DFT results

crystal & space group & system & theory & result \\
\hline
NiSi (nickel monosilicide) & Pmmn & [010]–[100] shear strain: +1.8% & DFT-PBEsol & density of states within about 0.2 eV of the Fermi level 0.279 states/eV per atom; mean Fermi velocity 5.825 10⁵ m/s; energy relative to the unstrained cell 1.490 meV/atom; shear stress 2.342 GPa \\
CO2 (carbon dioxide) & Fm-3m & - & SCAN & density of states within about 0.2 eV of the Fermi level 0.648 states/eV per atom; mean Fermi velocity 4.103 10⁵ m/s \\
In2NP & R3m & - & vdW-DF-cx & density of states within about 0.2 eV of the Fermi level 0.130 states/eV per atom \\
Sn2InCo4Sb & I4/mmm & - & DFT (LDA) & density of states within about 0.2 eV of the Fermi level 0.781 states/eV per atom \\